Computed values

MoNS (space group R-3m) by r²SCAN+rVV10 → formation energy -0.47 eV/atom
rhombohedral TiMnO3 (space group R3c), start: HSE06 by spin-polarised G₀W₀@HSE06 (with PBEsol+U's spin-orbit coupling added) → band gap by G0W0 from HSE06 with spin-orbit coupling 3.98 eV, splitting of the conduction edge between the spins by G0W0 from HSE06 with spin-orbit coupling 0.00 eV, margin from the conduction edge up to the lowest empty d level by G0W0 from HSE06 with spin-orbit coupling 0.00 eV
tetragonal ZnGeAs2 (space group P-4m2) by r2SCAN meta-GGA → magnetic moment 0.00 μB/atom
tetragonal BeMn4MgAs4 (space group I-42m) by HSE06 hybrid DFT → computed band gap 1.21 eV
K3HgZn2Sb2 (space group R-3m) by the learned potential PET-MAD, at its own relaxed structure and not DFT's → volume in a learned potential, at its own relaxed structure 34.03 Å³ per atom, formation energy in a learned potential, at its own relaxed structures -0.435 eV per atom, energy above rivals in a learned potential, at its own relaxed structures 57 meV per atom
cubic AlTlO2 (space group Fd-3m) by DFT (PBE) → density 6.62 g/cm³, energy above competing phases 29 meV/atom, cohesive energy 4.98 eV/atom
cubic Hf3GeO8 (space group P-43m) by DFT (PBE) → magnetic moment 0.00 μB/atom
Zr3Cu8P7 (space group R-3m) by r2SCAN meta-GGA → magnetic moment 0.00 μB/atom
Ag3BiCl6 (space group R-3) by r²SCAN+rVV10 → formation energy -0.87 eV/atom
monoclinic TbTl4Te5 (space group C2/m) by r²SCAN+rVV10 → formation energy -0.60 eV/atom
hexagonal Al3Sc3LiSi2 (space group P-62m) by r2SCAN meta-GGA → shear modulus 67 GPa, Young's modulus 161 GPa
monoclinic NiNaRbO3 (space group C2/c) by r2SCAN meta-GGA → volume 13.9 Å³/atom